Computed values

Ra2SrMoO6 (I4/m); r²SCAN+U, harmonic; mean phonon wavenumber at the r²SCAN+U level 269 1/cm; zero-point vibrational energy (ZPVE) calculated with r2SCAN+U 50.0 meV per atom; highest r2SCAN+U phonon frequency 785 1/cm; RMS displacement of Sr along one axis at 0 K (r2SCAN+U) 0.0365 Å; r2SCAN+U mean force constant of Sr 163 N/m; RMS displacement of Sr along one axis at 298 K (r2SCAN+U) 0.078 Å
orthorhombic Cd3MnO4 (Pmn2_1); r²SCAN+U, harmonic; mean phonon wavenumber at the r²SCAN+U level 262 1/cm; zero-point vibrational energy (ZPVE) calculated with r2SCAN+U 48.7 meV per atom; highest r2SCAN+U phonon frequency 498 1/cm; RMS displacement of O along one axis at 0 K (r2SCAN+U) 0.0595 Å; r2SCAN+U mean force constant of O 150 N/m; RMS displacement of O along one axis at 298 K (r2SCAN+U) 0.110 Å